r2SCAN on HSE06 geometries gives In on Ga's site next to a vacancy of N in wurtzite GaN [P63mc] (charge 0, spin 1/2, about Cs symmetry) a sum of Ga atomic spin populations of 0.56 electrons, a sum of In atomic spin populations of 0.07 electrons and a sum of N atomic spin populations of 0.37 electrons.
r2SCAN on HSE06 geometries predicts that a sulfur-for-oxygen substitution in β-gallium sesquioxide (charge state +1, total spin 1/2, O site with CN = 3 (avg. O–Ga 1.91 Å), point group ≈ C1) (remark: this charge is never the stable one) has a sum of Ga atomic spin populations of 0.02 electrons, a sum of O atomic spin populations of 0.46 electrons and a sum of S atomic spin populations of 0.53 electrons.
r2SCAN on HSE06 geometries predicts that hydrogen at an interstitial site adjacent to a gallium-for-magnesium substitution in rock-salt magnesium monoxide (-1 charge state, S = 1/2, near-C3v symmetry) (remark: this charge is never the stable one) has a sum of Ga atomic spin populations of 0.41 electrons, a sum of H atomic spin populations of 0.10 electrons, a sum of Mg atomic spin populations of 0.07 electrons and a sum of O atomic spin populations of 0.43 electrons.
hybrid DFT (HSE06) gives Ga on Sn's site next to a vacancy of O in rutile SnO2 [P42/mnm] (charge +2, spin 1/2, about Cs symmetry) a sum of Ga atomic spin populations of -0.01 electrons, a sum of O atomic spin populations of 1.02 electrons and a sum of Sn atomic spin populations of -0.01 electrons.